C<sub>3</sub>NH<sub>5</sub>Br (P-1, #2), ultrathin sheet, 2L
functional: rVV10
remark: doubtful
CBM effective mass: 2.75 m_0

Ga<sub>2</sub>Ge<sub>2</sub>O<sub>7</sub> (C2/m, #12)
functional: HSE06 hybrid DFT
CBM effective mass: 0.29 m_0

ordered In<sub>0.8</sub>Ga<sub>0.2</sub>P (I-4, #82)
functional: r2SCAN+D3(BJ)-ATM
CBM effective mass: 0.09 m_0

Ag<sub>3</sub>I<sub>2</sub>ClBr<sub>6</sub> (C2/m, #12)
functional: PBEsol+D3
remark: doubtful: the gap is so narrow that the bands may be inverted
CBM effective mass: 0.47 m_0

YInGaN<sub>3</sub> (P2<sub>1</sub>, #4)
functional: r2SCAN meta-GGA
CBM effective mass: 0.34 m_0

FeNb<sub>2</sub>S<sub>6</sub> (Cm, #8)
functional: rVV10
remark: doubtful
CBM effective mass: 0.54 m_0

Mo2S3Te (P2/m)
functional: DFT-LDA
CBM effective mass: 0.63 m_0

InGaSe<sub>3</sub> (Cc, #9)
functional: r2SCAN meta-GGA
CBM effective mass: 0.16 m_0

CsHgBrICl (P21/m)
functional: r2SCAN+D4
CBM effective mass: 0.55 m_0

ordered Cd<sub>0.5</sub>Hg<sub>0.5</sub>Te (P2<sub>1</sub>/c, #14), ultrathin sheet, 3L
functional: GAM
CBM effective mass: 0.15 m_0

ordered MgSe<sub>0.1</sub>S<sub>0.1</sub>Te<sub>0.8</sub> (C222, #21)
functional: r2SCAN meta-GGA
CBM effective mass: 0.26 m_0

LuSbI6 (C2)
functional: SCAN+rVV10
CBM effective mass: 1.38 m_0

half-Heusler ZrNiGe (F-43m, #216)
functional: r2SCAN meta-GGA
CBM effective mass: 0.71 m_0

Mg8Si3GeO16 (Pm)
functional: DFT (PBEsol)
CBM effective mass: 0.43 m_0

Cd<sub>5</sub>ZnS<sub>2</sub>Se<sub>4</sub> (P31m, #157)
functional: r2SCAN-L
CBM effective mass: 0.11 m_0

MgBi<sub>2</sub>F<sub>12</sub> (P-1, #2)
functional: r2SCAN+D4
CBM effective mass: 1.02 m_0